First-principles data

crystal  space group  case  method  remark  result
substitutional nitrogen impurity (N_O) in low-density (5.53 g cm⁻³) amorphous InGaZnO4  -  O site with Ga–O = 1.88 Å and Zn–O = 1.96, 2.03, 2.12 Å before defect formation  HSE06  a learned potential made the glass; not checked against measurements, and a related check on crystals missed; one site in one model; includes a lasting rearrangement of the glass  E(1+/1-) - E_VBM 1.64 eV
amorphous SiO2 with 4.1 OH per nm²  -  surface O atom (bonded to Si, and to Zr of the adsorbate; accepting an H bond from O; 0.6 Å below the adsorbate-free surface's top heavy atom; one of 2 alike) beside the adsorbed product of the step O-H* + O-Zr(C5H5)(NMe2)2* → (O)2Zr(C5H5)(NMe2)* + HNMe2 (earlier: ZrCp(NMe2)3 binds at O-H and loses NMe2 as HNMe2), coverage 0.69 per nm²  r2SCAN ΔSCF on r2SCAN+rVV10 geometries  its lab check passed, but had no case like this; one small patch, and a learned potential made the glass; the surface is metastable, as it has a lower form; the product may have lower forms  O 1s core-level binding energy (CLBE, from the surface's pre-adsorption vacuum level, aligned to one measured peak) 536.99 eV; E_B(O 1s) − E_B(substrate O 1s) -1.22 eV; initial-state part of BE(O 1s) − BE(substrate O 1s) -0.55 eV; final-state contribution to the O 1s core-level shift relative to the substrate peak -0.67 eV
loss of a C atom from CHC* to the Ru(0001) surface, leaving CH* + C*  -  -  RPBE//rev-vdW-DF2  not checked against measurements  reaction energy with each species adsorbed separately -0.26 eV
monoclinic HfO2  P21/c, no. 14  N_O center, O site type: 3 × Hf at mean 2.08 Å, spin polarization 1 μB at q = 0 and 0 μB at q = -1, metastable minimum used for q = -1  DD-r2SCAN  one charge is never the lowest (negative U); such values missed their lab check  vertical transition energy for radiative electron capture, initial charge state 0 2.66 eV; vertical excitation energy from the defect level to the CBM, initial charge state -1 5.10 eV